Calculated properties

monoclinic manganese(II) bromide (MnBr₂) (C2/m, monoclinic), +4.5% shear strain between [010] and [001] by DFT (LDA) → max. atomic spin moment ms 4.690 Bohr magnetons, total energy per atom referenced to zero strain 1.217 meV per atom, τ 0.348 GPa; vs measured: unstrained MnBr2 (CdI2 type, P-3m1): ordered moment 5 μB (for Mn)
trigonal VNbCN (P3m1, trigonal), -1.5% biaxial strain in the (0001) plane by DFT (LDA) → mean density of states in a window of roughly ±0.2 eV centred on EF 0.472 states/eV per atom, average band velocity magnitude at EF 3.645 10⁵ m/s